Computed values

| Formula | Symmetry | Functional | Color coordinate L* | Color coordinate a* | Colour coordinate b* | CIELAB chroma C* |
|---|---|---|---|---|---|---|
| Ti2FeIn | P4/mmm | r2SCAN | 77 | -1 | 1 | 1 |
| Y3Al4 | #71 | r2SCAN | 75 | 2 | 4 | 4 |